Simulation summary

Formula & Case & Functional & Remark & Result \\
\hline
ZrCp(NMe2)3 adsorbed on bare GaN(10-10) & associative (non-dissociative) adsorption at 0.55 nm⁻² & ωB97M-V//r²SCAN+rVV10 & not checked against measurements; partly dissociated, with a bond stretched by over 18% & adsorption energy (negative if bound) -4.15 eV \\
Ru(C6H6)(chd) adsorbed on Ru(10-15) precovered with 5.9 CO per nm² & 1.69 nm² cell, chd: 1,3-cyclohexadiene & RPBE//rev-vdW-DF2 & the same calculation in rev-vdW-DF2 missed its lab check on clean surfaces; an adsorbate's ring lies on the surface, and has nearly left its metal & adsorption energy (negative if bound) -0.06 eV \\
tBuNH2 adsorbed on bare monoclinic HfO2(-111) & associative (non-dissociative) adsorption at 0.76 nm⁻² & RPBE-D3//r²SCAN+rVV10 & - & adsorption energy (negative if bound) -1.52 eV \\
TaI$_{5}$ adsorbed on the Si-terminated TaSi$_{2}$(10$\bar{1}$2) surface pre-covered by 13.8 H nm⁻² & A = 1.53 nm² & optB88-vdW//rev-vdW-DF2 & the same calculation in rev-vdW-DF2 missed its lab check on clean surfaces & adsorption energy (negative if bound) -1.46 eV \\
WF$_{6}$ on Ge(111) terminated by one H atom per surface Ge atom & associative (non-dissociative) adsorption at 0.80 nm⁻² & rev-vdW-DF2//r²SCAN+rVV10 & not checked against measurements; the gap nearly closes, so it's sensitive to the cell and method & adsorption energy (negative if bound) -0.24 eV \\
SiMe3Cl adsorbed on bare anatase TiO2(001) & coverage 0.78 per nm², intact & ωB97M-V//r²SCAN+rVV10 & not checked against measurements; the real surface's reconstruction is left out; the surface is metastable, as it has a lower form; at best metastable, as a reacted form is lower in r2SCAN+rVV10 & adsorption energy (negative if bound) -0.77 eV \\
BCl$_{3}$ on unpassivated InAs(110) & associative (non-dissociative) adsorption at 0.64 nm⁻² & HSE06-D3//r²SCAN+rVV10 & the same calculation in r2SCAN+rVV10 missed its lab check & adsorption energy (negative if bound) -1.29 eV \\
TaI$_{5}$ adsorbed on the Al-terminated (110) face of Al$_{3}$Ta after preadsorption of 5.0 C$_{2}$H$_{5}$ species per nm² & A = 1.4 nm² & r²SCAN+rVV10//rev-vdW-DF2 & the same calculation in rev-vdW-DF2 missed its lab check on clean surfaces & adsorption energy (negative if bound) -0.72 eV \\
WF$_{6}$ on fluorinated cubic bixbyite In$_{2}$O$_{3}$(111) at 10.1 F nm⁻² & associative (non-dissociative) adsorption at 0.56 nm⁻² & r²SCAN+rVV10 & not checked against measurements; one of several forms of this termination; a bond of the surface opens & adsorption energy (negative if bound) -1.10 eV \\
AlH(CH$_{3}$)Cl adsorbed on the Al/Cu-terminated (101) surface of θ-CuAl$_{2}$ & - & optB88-vdW//rev-vdW-DF2 & the same calculation in rev-vdW-DF2 missed its lab check & adsorption energy (negative if bound) -1.46 eV; formation energy (against Al(s), CH4(g), HCl(g) and H2(g)) -1.70 eV \\
adsorbed SiF$_{3}$CH$_{3}$ on Pt(111) & - & rev-vdW-DF2 & this method missed its lab check & adsorption energy (negative if bound) -0.31 eV; formation energy (against CH4(g), SiH4(g), HF(g) and H2(g)) -4.17 eV \\
β-phase Si$_{3}$N$_{4}$(10$\bar{1}$0) with 4.5 NH$_{2}$ and 4.5 NH per square nanometre and SiH$_{2}$Cl$_{2}$ adsorbed on it & associative (non-dissociative) adsorption at 0.76 nm⁻² & RPBE-D3//r²SCAN+rVV10 & not checked against measurements & adsorption energy (negative if bound) -0.80 eV \\
MoI$_{4}$ on O/Mo(110) at an O precoverage of 10.7 atoms/nm² & A = 1.12 nm² & RPBE//rev-vdW-DF2 & the same calculation in rev-vdW-DF2 missed its lab check on clean surfaces; the layer rearranges into a higher form than its reference, and a lower one may exist; it may split as it lands; the layer has a lower arrangement that the search missed & adsorption energy (negative if bound) -0.66 eV \\
AlI$_{3}$ on Al/Co-terminated CoAl(110) in the presence of preadsorbed cobalt (17.6 × 10¹⁴ atoms/cm²) & A = 0.91 nm² & RPBE//rev-vdW-DF2 & the same calculation in rev-vdW-DF2 missed its lab check on clean surfaces; may include the slab's own magnetism; a pose with a barely broken bond is lower; close to its periodic image, so may depend on the cell's size; an adsorbate has partly split; an adsorbed state may be short-lived; it may split as it lands; a ligand has nearly left the adsorbed molecule & adsorption energy (negative if bound) -2.23 eV \\
acetylacetone (enol) adsorbed on bare tetragonal SrTiO3(001), SrO-ended & associative (non-dissociative) adsorption at 0.83 nm⁻² & RPBE-D3//r²SCAN+rVV10 & the real surface's reconstruction is left out; at best metastable, as a reacted form is lower in r2SCAN+rVV10; a bond of the surface opens & adsorption energy (negative if bound) -1.59 eV \\
SiH2I2 adsorbed on Si-terminated PtSi(011) (axes b < a < c) precovered with 3.8 CH3 per nm² & A = 1.58 nm² & r²SCAN+rVV10//rev-vdW-DF2 & the same calculation in rev-vdW-DF2 missed its lab check on clean surfaces & adsorption energy (negative if bound) -0.62 eV \\